Within rSCAN, a neutral Sr-on-Pb antisite defect in Pb2SrO2Cl2 [C2/m, No. 12] (28-atom cell, μi = μi(pure element)) (remark: doubtful: it includes the strain energy of another functional's geometry) is found to have an energy of formation of -3.60 eV.

Within DFT (PBEsol), the neutral Ga vacancy (9-fold site) in Ga4Pt6Sr [P-6m2, No. 187] (33-atom cell, μi = μi(pure element)) (remark: doubtful) is found to have an energy of formation of 1.84 eV.

Neutral interstitial Cu in PbCuK2N6O12 [Fmmm, No. 69] (44-atom cell, μi = μi(pure element)) was studied in DFT (r2SCAN) (remark: doubtful: this method may have relaxed the cell to another structure than the given one), where its energy of formation equals 1.70 eV.

Within PET-OMat-S (machine-learned potential), a neutral Hg interstitial in MgCd2Hg2Te5 [Cm] (30-atom cell, from the pure elements) is found to have an energy of formation of 1.09 eV.

A neutral Rh-on-Hf antisite defect in Ni2Rh3Hf3B [P-62m, No. 189] (27-atom cell, μi = μi(pure element)) was studied in r²SCAN+rVV10, where its energy of formation equals 1.68 eV.

Within hybrid DFT (HSE06), a neutral Fe-on-Zr antisite defect (14-fold site) in Ga2FeZr6 [P-62m, No. 189] (27-atom cell, μi = μi(pure element)) (remark: doubtful: it includes the strain energy of another functional's geometry) is found to have an energy of formation of -1.00 eV.

Within DFT (PBEsol), a neutral Mg-on-Ga antisite in MgPdGa [I4mm] (27-atom cell, from the pure elements) is found to have an energy of formation of 0.32 eV.

Within DFT (PBEsol), the neutral Nb vacancy in GaZn2Nb [P4/mmm, No. 123] (32-atom cell, μi = μi(pure element)) is found to have an energy of formation of 1.58 eV.

Neutral interstitial Ga in ordered Ga0.375Al0.625P0.875As0.125 [R3m, No. 160] (48-atom cell, μi = μi(pure element)) was studied in DFT (PBEsol), where its energy of formation equals 2.92 eV.

The neutral Sn vacancy (next to 5 S and 1 Se) in ordered SnPtS2.5Se1.5 [Pm, No. 6] (24-atom cell, μi = μi(pure element)) was studied in PET-MAD-S 1.6+D3(BJ) (machine-learned potential), where its energy of formation equals 5.38 eV.

Within BEEF-vdW, the neutral Sb vacancy (6-fold site) in MnSb4Se7 [C2/m, No. 12] (36-atom cell, μi = μi(pure element)) (remark: not the ground state; doubtful: it includes the strain energy of another functional's geometry) is found to have an energy of formation of 1.47 eV.

Neutral interstitial Y in Sc3Y5 [P4mm, No. 99] (32-site supercell, μ_Y at the Y-rich limit) was studied in DFT (PBEsol), where its energy of formation equals 1.61 eV.

A neutral Se-on-Te antisite defect (site 2 of 4) in GaIn6Te4Se3 [Cm, No. 8] (42-atom cell, μi = μi(pure element)) was studied in optB88-vdW (remark: doubtful: it includes the strain energy of another functional's geometry), where its energy of formation equals -0.47 eV.

Within DFT (PBEsol), a neutral Nb-on-Co antisite defect (next to 6 Co, 2 Nb, 2 Ni and 2 Ta) in NiCo5NbTa [P4/mmm, No. 123] (32-atom cell, μi = μi(pure element)) is found to have an energy of formation of 1.56 eV.

Within MACE-MPA-0 (machine-learned potential), a neutral P-on-Se antisite defect (site 1 of 2) in La6AsP2Se3 [C2/m, No. 12] (36-atom cell, μi = μi(pure element)) is found to have an energy of formation of 0.84 eV.

The neutral As vacancy (site 1 of 3) in AlIn5As6 [P31m, No. 157] (36-atom cell, μi = μi(pure element)) was studied in r²SCAN+D3(BJ)-ATM (remark: doubtful), where its energy of formation equals 3.12 eV.

A neutral Cd vacancy (site 4 of 5) in Cd5ZnSTe5 [P3m1] (36-atom cell, from the pure elements) was studied in PET-OMat-S (machine-learned potential), where its energy of formation equals 2.46 eV.

Within DFT (LDA), a neutral Zn-on-In antisite defect in In2ZnRh2 [P4/mbm, No. 127] (30-atom cell, μi = μi(pure element)) (remark: doubtful: it includes the strain energy of another functional's geometry) is found to have an energy of formation of 0.51 eV.

Within PET-OMat-S (machine-learned potential), the neutral In vacancy in ordered In0.5Ga0.25Al0.25N [Amm2, No. 38] (32-atom cell, μi = μi(pure element)) is found to have an energy of formation of 5.52 eV.

Within DFT (PBEsol), a neutral N vacancy (next to 5 Ti and 1 V) in Ti3VC2N2 [Cm] (32-atom cell, from the pure elements) is found to have an energy of formation of 2.37 eV.

Within DFT (r2SCAN), neutral interstitial Ca in Zn4CaSi3 [P4/mmm, No. 123] (32-atom cell, μi = μi(pure element)) is found to have an energy of formation of 1.06 eV.

The neutral Zn vacancy (next to 4 Ni and 8 Zn) in Zn6AuNi [P4/mmm, No. 123] (32-atom cell, μi = μi(pure element)) was studied in hybrid DFT (HSE06) (remark: doubtful: it includes the strain energy of another functional's geometry), where its energy of formation equals 0.45 eV.

Within DFT (r2SCAN), neutral interstitial Y in Ga12FeY4 [Im-3m, No. 229] (34-atom cell, μi = μi(pure element)) (remark: doubtful) is found to have an energy of formation of 2.61 eV.

Within MACE-MPA-0 (machine-learned potential), the neutral Zr vacancy (site 1 of 2) in ordered Zr0.75Ti0.25N [I4/mmm, No. 139] (32-atom cell, μi = μi(pure element)) is found to have an energy of formation of 3.20 eV.